formula; space group; method; Cs 5p PDOS per atom integrated over occupied states; normalized first moment of the occupied Cs 5p projected density of states about the VBM [eV]; Zn 3d PDOS per atom integrated over occupied states; normalized first moment of the occupied Zn 3d projected density of states about the VBM [eV]; Br 4p PDOS per atom integrated over occupied states; normalized first moment of the occupied Br 4p projected density of states about the VBM [eV]
ZnNaCsBr4; P21/m, #11; r²SCAN+rVV10; 6.0; -6.80; 10; -5.41; 5.7; -1.26